First-principles data

Calculations on (Ca, Ta)-codoped w-GaN with Ca on 25% and Ta on 12.5% of cation sites (stress-free, Ga30Ca12Ta6N48 SQS supercell, one configuration, monodomain) with HSE (remark: not checked against measurements) yield a stiffness coefficient C11 of 215 GPa, a stiffness coefficient C12 of 97 GPa, a stiffness coefficient C13 of 85 GPa, a stiffness coefficient C33 of 156 GPa and a stiffness coefficient C44 of 46 GPa.
Calculations on an O atom (in Cl3H2HfO3Ti; bonded to Ti and Hf) of the adsorbed product of the step Hf-O-H* + TiCl4 → Hf-O-TiCl3* + HCl (earlier: HfCl4 binds at O-H and loses Cl as HCl, then H2O replaces the grafted group's Cl with OH, releasing HCl (three times)) on α-cristobalite SiO2(101) with 4.9 single silanols per nm² (coverage 0.61 per nm²) with r²SCAN on r²SCAN+rVV10 geometries (remark: the product may have lower forms) yield an initial-state Bader charge of O (no core hole) of -1.12 e, a QTAIM charge of O in the presence of the core hole, including the hole's charge of -0.70 e and a Bader electrons gained by the adsorbate upon core-hole creation (overestimates the charge transfer) of 0.13.
With B2GP-PLYP-D3(BJ)//ωB97X-D3(BJ), we obtain for S⁻ production by DEA to gas-phase MoSCl4 with MoCl4 as the neutral fragment (remark: not checked against measurements) a thermochemical threshold at 0 K of 1.39 eV.
With r²SCAN+rVV10, we obtain for the antipolar Pbca phase of HfO2 with La and Nb substituted on 12.5% and 12.5% of the cation sites, respectively (no applied stress, one SQS realization with cell contents Hf24La4Nb4O64) a mean net Bader charge of La of 2.14 e, a mean net Bader charge of Hf of 2.73 e, a mean net Bader charge of Nb of 2.86 e and a mean net Bader charge of O of -1.33 e.
Calculations on a ruthenium atom occupying an aluminum lattice site in Al3YN4 in Cm (ordered alloy, Wyckoff position 2a, coordinated by 4 N at an average distance of 1.95 Å) with r²SCAN (remark: this charge state isn't settled) yield a net atomic charge of Ru from Bader analysis, defect charge state -2 of 0.38 e.
Calculations on wurtzite ZnO with scandium substituted on 4.17% of cation sites and a compensating cation-vacancy concentration of 2.08% of cation sites (no applied stress, one SQS realization with cell contents Zn45Sc2O48) with GGA-PBEsol (remark: not checked against measurements) yield an ε_⊥(0) relative to c at fixed strain of 9.81 and a static dielectric constant along c at fixed strain of 11.35.
Calculations on (V, N)-codoped HfO2 in the antipolar Pbca structure (3.12% cation and 1.56% anion substitution, respectively) (no applied stress, one SQS realization with cell contents Hf31VO63N) with r²SCAN+rVV10 (remark: not checked against measurements) yield an energy difference from the polar Pca2_1 phase, E − E(Pca2_1) of -16.5 meV per formula unit.
Calculations on an O atom (bonded to 2 Al at 1.75 to 1.91 Å and 1 In at 2.21 Å; 2.5 Å from the defect's centre; 0.9 Å into the amorphous Al2O3 from the interface) at an O vacancy (charge 0; 0.1 Å into the amorphous In3GaZn2O8 from the interface) in a stack of all-amorphous Al2O3-on-In3GaZn2O8 stack with HSE06 ΔSCF (remark: atoms' shifts narrowly missed their lab check; one small model of the interface; not converged with the cell's size) yield a change in the same atom's O 1s binding energy on introducing the defect of 0.42 eV.
With r²SCAN, we obtain for an In atom (bonded to 6 O; 3.77 Å from the defect) at an O vacancy holding two H (charge +2; as one H on metal and a hydroxyl; the missing O was bonded to 2 In, 1 Ga and 1 Zn; nearest metals Zn at 1.9 Å, In at 2.2 Å, Ga at 2.4 Å, In at 2.6 Å and Zn at 3.2 Å) in In-Ga-Zn oxide (amorphous, 2:1:2 metal atomic ratio) (remark: such values missed their lab check, which had only other elements; a learned potential made the glass; the sign means little, as η is near 1) a ¹¹⁵In quadrupolar coupling constant C_Q of -282 MHz and an asymmetry η_Q of the quadrupole coupling tensor of 0.91.
With r²SCAN-D4/SMD//B3LYP-D4, we obtain for the aqueous Si(OH)3-OSi(OH)3 + F⁻ reaction (Si–O cleavage, SiO2 cluster model) (no further explicit waters, etchant at 1 mol/L, associative path) (remark: this method missed its lab check; with so few waters the separated reactants lie too high, so the etchant seems too reactive) a ΔG of the reactant complex vs. separated reactants (25 °C) of -78.2 kJ/mol, a free energy of the Si–F bond-forming transition state TS1 relative to the isolated reactants at 25 °C of -50.0 kJ/mol, a G_rel of the intermediate (adduct, 25 °C, separated reactants as reference) of -70.4 kJ/mol, a Gibbs free energy of TS2 (Si–O bond cleavage) relative to the separated reactants at 25 °C of -33.7 kJ/mol and a ΔG(separated reactants → product complex) at 25 °C of -51.1 kJ/mol.
Calculations on an In atom (bonded to 5 O at 2.05 to 2.28 Å) in amorphous indium-zinc oxide (1:1 In:Zn) (quenched, defect-free, sample ID 1) with LAK on r²SCAN geometries (remark: such values missed their lab check, which had only other elements; a learned potential made the glass) yield a ¹¹⁵In quadrupolar coupling constant C_Q of 183 MHz.
With scalar-relativistic CCSD(T), we obtain for the isolated neutral O–La diatomic system (lowest electronic state obtained, classical binary collision, repulsive part of the potential only, energy in the centre-of-mass frame) (remark: not checked against measurements) a σ_MT(E = 100 eV) of 3.00 Å² and a σ_MT(E = 300 eV) of 1.91 Å².